elementary step cyclo[C(C(CH$_{2}$)$_{2}$)CCHC(CH$_{3}$)CHCH]* -> cyclo[C(C(CH)(CH$_{2}$))CCHC(CH$_{3}$)CHCH]* + H* on the Ru(10-15) surface | RPBE//rev-vdW-DF2 (remark: not checked against measurements) | reaction energy (each species adsorbed separately): -0.39 eV
the reaction C2H5* → CH3CH* + H* on Mo(110) | RPBE//rev-vdW-DF2 (remark: not checked against measurements) | reaction energy (each species adsorbed separately): -0.28 eV
amorphous SiO$_{2}$ surface bearing 4.1 OH groups per nm², reaction [C7H17NO2Si]H* + Hf(NMe2)4 → [C7H17NO2Si]Hf(NMe2)3* + HNMe2 (Hf(NMe2)4 = tetrakis(dimethylamido)hafnium) at a full inhibitor layer of (3-aminopropyl)triethoxysilane (bound by APTES + H* → SiC7H18NO2* + C2H6O; 1.4 per nm²), less one molecule per cell,, 1.45 nm² cell | HSE06-D3(BJ)//r2SCAN+rVV10 (remark: not checked against measurements; one patch of a glass that a learned potential made; other bonds change too; the slab has a lower form) | reaction energy (from the separated reactants to the adsorbed products): -0.87 eV | reaction energy (from the separated reactants to the separated products): -0.25 eV